{"formula": "gaseous PtBr(CO)⁻", "case": "singlet, anion of: bromo(carbonyl)platinum", "xc": "ωB97X-D3(BJ)", "Pt–Br separation [angstrom]": 2.440, "Pt–C separation [angstrom]": 1.789, "Br-Pt-C bond angle [degrees]": 180}
{"formula": "aqueous half-reaction [VOF2(OH)(H2O)2] + H⁺ + e⁻ ⇌ [VOF2(H2O)3]", "xc": "LC-ωPBE-D3(BJ)/SMD//B3LYP-D4 with no outer waters", "remark": "the same calculation in ωB97M-V/SMD missed its lab check; the method's mean absolute error on like measurements is 0.44 V", "E°_red (vs. SHE) [V]": 1.17}
{"formula": "the gas-phase dissociative electron attachment e⁻ + MnOCl2 → MnCl2⁻ + O", "xc": "B2GP-PLYP-D3(BJ)//ωB97X-D3(BJ)", "remark": "not checked against measurements; spin-contaminated", "reaction threshold energy from thermochemistry at 0 K [eV]": 0.31}
{"formula": "zinc monoxide (ZnO)", "case": "defect pair of a vacancy on the oxygen sublattice and a hydrogen interstitial defect (V_O–H_i), total magnetization (μB): 1 for q = +2, 0 for q = +1, metastable minimum for q = +1", "xc": "DD-r2SCAN", "remark": "one charge is never the lowest (negative U); the pair isn't bound at some charges; such values missed their lab check", "Eem for electron capture at q = +2 (vertical, if radiative) [eV]": 0.78, "vertical optical transition energy for electron ionization at q = +1 [eV]": 3.11, "vertical emission energy for radiative capture of a hole by the defect in charge state +1 [eV]": 0.24, "vertical excitation energy from the VBM to the defect level, initial charge state +2 [eV]": 2.57}
{"formula": "gallium mononitride (GaN)", "case": "defect pair of oxygen substituting for nitrogen and a fluorine interstitial defect (O_N–F_i), charge +1, spin 1/2, about C1 symmetry, nucleus: Ga with 4 N at 1.95 to 1.96 Å, 2.7 Å from the atom with the most spin", "xc": "hybrid DFT (HSE06)", "remark": "this charge is never the stable one; the isotropic part lacks core polarization", "A_iso(⁶⁹Ga) [MHz]": -25.4, "⁶⁹Ga anisotropic hyperfine parameter b (A∥ = a + 2b) [MHz]": 0.68}
{"formula": "elemental silicon (Si)", "case": "defect pair of a substitutional germanium impurity and a substitutional nitrogen impurity (Ge_Si–N_Si), charge 0, spin 1/2, about C3v symmetry, nucleus: N with 3 Si at 1.84 Å, part of the defect, 3.09 Å from the atom with the most spin", "xc": "r2SCAN on HSE06 geometries", "remark": "sensitive to the k-mesh; in a test radical the isotropic part was over 25% off the all-electron value", "¹⁴N Fermi contact hyperfine constant [MHz]": 40.8, "¹⁴N dipolar HFCC A_dip (A∥ = A_iso + 2A_dip) [MHz]": 2.38}
{"formula": "ordered Ge0.25Si0.75", "sg": "P-4m2", "case": "nickel interstitial defect (Ni_i), ordered alloy, elemental reference states for all atomic chemical potentials", "xc": "hybrid DFT (HSE06)", "remark": "a lower state may be missing; a hybrid suits this metal reservoir poorly; not checked against measurements", "defect formation energy at mid-gap [eV]": 0.72, "defect charge state q (EF at midgap) [e]": 0.00, "energy of formation for net charge 0 with the electron chemical potential at the VBM [eV]": 0.72}
{"formula": "the aqueous cleavage of the Sn-O bond of Sn(OH)2F-OSn(OH)3 (a cluster model of SnO2) by HF with H3O⁺", "case": "3 further explicit waters, etchant at 1 mol/L, its parts already together, a path on which the metal first binds the new group", "xc": "ωB97M-V/C-PCM//B3LYP-D4", "remark": "this method missed its lab check; the vibrations don't confirm a saddle; includes the metal's uptake of water; the metal may hold too few waters; forms with a further bridge, which can be much lower, were left out", "ΔG(separated reactants → TS1) for Sn-F formation with 2 H transfers at 25 °C [kJ/mol]": -94.5}
{"formula": "am-Al2O3 with a surface F concentration of 7.2 at./nm²", "case": "C atom (bonded to O and 2 C; one of 2 alike) of intact adsorbed acetylacetone (enol), surface coverage 0.90 nm⁻²", "xc": "r2SCAN on r2SCAN+rVV10 geometries", "remark": "one small patch, and a learned potential made the glass; the surface is metastable, as it has a lower form; less sure, as electrons probably drifted into a level that the hole pulls down", "final-state Bader charge of C, including the core-hole charge [e]": -0.34, "increase in the adsorbate's Bader electron population with the core hole (an overestimate of the charge transfer)": 0.12}
{"formula": "Mo3Si", "sg": "Pm-3n", "case": "interstitial Mo", "xc": "DFT (PBEsol)", "remark": "the same calculation in r2SCAN missed its lab check on diffusion in compounds; its lowest form is Mo on Si's site plus Si interstitial", "Em [eV]": 0.74, "sum of defect formation energy and migration barrier, stoichiometric crystal at 300 °C [eV]": 8.29, "diffusion barrier with the lowest metastable state along the pathway as the energy zero [eV]": 0.54}
{"formula": "Cl-covered Si(001)-2×1", "case": "reaction H2(g) + Cl* → H* + HCl(g) (exchange with a surface group; the two bonds swap partners) at a surface Ge atom next to Si, 2.36 nm² cell", "xc": "HSE06-D3(BJ)//r2SCAN+rVV10 with a CCSD(T) cluster correction", "remark": "not checked against measurements; other bonds change too", "ΔE‡ (from the adsorbed state) [eV]": 1.96, "relative energy of the transition state (zero = separated reactants) [eV]": 1.91, "Eb,rev referenced to the adsorbed products [eV]": 1.60}
{"formula": "clean Cu(111)", "case": "reaction [C4H9S]* + AlCl3 → Cl* + [C4H9S]AlCl2* at a full inhibitor layer of butanethiol (bound by BuSH → C4H9S* + ½ H2; 6.1 per nm²), less one molecule per cell,, 10 Pa gas pressure, 1.48 nm² cell", "xc": "transition-state theory on optB88-vdW//r2SCAN+rVV10", "remark": "not checked against measurements; from a constrained structure, not a true saddle; the top may be a constrained point on the way into the layer; with estimated vibrations", "kB T² d ln k/dT for the reaction from the adsorbed state at 250 °C [eV]": 0.33, "log k (base 10, k in s⁻¹) for the surface reaction from the adsorbed state at 250 °C": 8.9, "log10(k_rev/s⁻¹) at 250 °C": 4.9, "log10 of the site-normalised forward rate (s⁻¹) at 250 °C, reverse step neglected": 2.3}
{"formula": "RhCl(PF3)* on the Si-terminated RhSi(011) surface (MnP structure type, axes b < a < c)", "xc": "r2SCAN+rVV10//rev-vdW-DF2", "remark": "the same calculation in rev-vdW-DF2 missed its lab check", "E_f [Rh(s)/HCl(g)/HF(g)/PH3(g)/H2(g) references] [eV]": -4.19}
{"formula": "HN(CH3)2 adsorbate on the N/Ti-terminated TiN(100) facet", "xc": "detailed balance with unit sticking on r2SCAN+rVV10//rev-vdW-DF2", "remark": "the same calculation in rev-vdW-DF2 missed its lab check on binding energies", "log10(k_des/s⁻¹) at 200 °C": 5.6, "log10(k_des/s⁻¹) at 300 °C": 7.5, "log10(k_des/s⁻¹) at 400 °C": 8.8}
{"formula": "LaNiSn", "sg": "Pnma", "case": "r2SCAN-optimized geometry with lattice parameters b < c < a", "xc": "PBEsol + Boltzmann transport with a constant relaxation time", "remark": "the same calculation in r2SCAN missed its lab check on Hall coefficients for a constant mean free path", "ordinary RH (B ∥ a, B → 0, 295 K) [×10⁻¹⁰ m³/C]": 6.71, "ordinary Hall coefficient for B ∥ b and ωcτ ≪ 1 at 295 K (RH < 0 for electrons) [×10⁻¹⁰ m³/C]": 2.56, "low-field ordinary Hall coefficient RH at 295 K for B ∥ c [×10⁻¹⁰ m³/C]": 2.69, "direction-averaged ordinary low-field Hall coefficient RH at 295 K (negative for electrons) [×10⁻¹⁰ m³/C]": 3.98}
{"formula": "amorphous mixed oxide of indium, gallium and zinc in the atomic proportions 1:4:1", "case": "O atom (bonded to 1 In and 2 Ga; 3.20 Å from the defect) at an O vacancy (charge 0; the missing O was bonded to 3 Ga; nearest metals Ga at 1.5 Å, Ga at 1.7 Å, Ga at 2.3 Å, Ga at 3.1 Å and Zn at 3.1 Å)", "xc": "LAK on r2SCAN geometries", "remark": "such values missed their lab check; a learned potential made the glass", "NQCC C_Q for ¹⁷O [MHz]": 5.62}
{"formula": "gas-phase reaction AlMe2(NEtMe) → AlHMe2 + MeN=CHMe", "xc": "transition-state theory on ωB97M-V//PBE0-D3(BJ)", "remark": "not checked against measurements; the saddle lies below the separated products", "log10 of the high-pressure-limit rate constant in s⁻¹ at 200 °C": -3.7, "log10 of the high-pressure-limit rate constant in s⁻¹ at 300 °C": -0.7, "log10 of the high-pressure-limit rate constant in s⁻¹ at 400 °C": 1.4}
{"formula": "cluster of 2 Ni atoms on the bare monoclinic HfO2(-111) surface", "case": "lowest-energy structure found, unreacted with the surface", "xc": "HSE06+D3(BJ)//r2SCAN+rVV10", "remark": "the same calculation in r2SCAN+rVV10 missed its lab check; the program warned about an electronic state", "mean adsorption energy per atom relative to free atoms (positive = exothermic) [eV]": 2.42}
{"formula": "clean W(110)", "case": "reaction HfCp(NMe2)3 → C11H22HfN3* + H* (by C-H scission; HfCp(NMe2)3 = (cyclopentadienyl)tris(dimethylamido)hafnium) at a full inhibitor layer of diethyl sulfide (bound by Et2S → C2H5S* + C2H5*; 2.7 per nm²), 10 Pa gas pressure, 1.48 nm² cell", "xc": "transition-state theory on rev-vdW-DF2//r2SCAN+rVV10", "remark": "not checked against measurements; the inhibitors move aside, over an unknown barrier; with estimated vibrations", "kB T² d ln k/dT for the reaction from the adsorbed state at 250 °C [eV]": 1.39, "log k (base 10, k in s⁻¹) for the surface reaction from the adsorbed state at 250 °C": -5.2, "log10(k_rev/s⁻¹) at 250 °C": 10.1, "log10 of the reactive sticking coefficient at 250 °C": -19.3}
{"formula": "alpha-tin(II) oxide", "sg": "P4/nmm", "case": "strontium substituting for tin (Sr_Sn)", "xc": "r2SCAN+rVV10", "Bader charge on Sr for defect charge state q = 0 [e]": 1.54}
{"formula": "gaseous SnCl", "case": "name: tin monochloride", "xc": "CCSD(T)//ωB97X-D3(BJ)", "remark": "not checked against measurements", "vertical IP [eV]": 7.23, "adiabatic ionisation potential (AIP) [eV]": 7.16, "E(neutral) − E(anion) with both at the neutral equilibrium geometry [eV]": 1.24, "adiabatic electron affinity (EA_a) [eV]": 1.37, "VDE of the anion [eV]": 1.46}
{"formula": "Si substituting for one Co atom at a depth of 0.9 Å in Co/Si-terminated CoSi(100)", "case": "Si shifts off the site during geometry optimization", "xc": "BEEF-vdW on rescaled rev-vdW-DF2 geometries", "remark": "the same calculation in rev-vdW-DF2 missed its lab check on pure metals; the clean slab may be magnetic", "formation energy of substitutional Si on the Co site, referenced to solid Si and ferromagnetic solid Co [eV]": 1.09}
{"formula": "SiO2 on (001) silicon (model 3)", "case": "added F atom (bonded to 1 Si at 1.62 Å; 2.2 Å into the Si from the interface) at a regular Si-Si bond with added 2 F (charge 0; 0.6 Å into the Si from the interface) in a stack", "xc": "r2SCAN ΔSCF on HSE06 geometries", "remark": "atoms' shifts narrowly missed their lab check; one small model of the interface; atoms move off their sites", "F 1s BE (vs. Si VBM, calibrated to one measured peak) [eV]": 685.57}
{"formula": "unimolecular gas-phase decomposition of Fe(CO)(NO) to Fe(NO) + CO", "xc": "r2SCAN-D4//ωB97X-D3(BJ)", "remark": "not checked against measurements; a ground state's spin is unsure", "dissociation energy at 0 K [eV]": 2.03}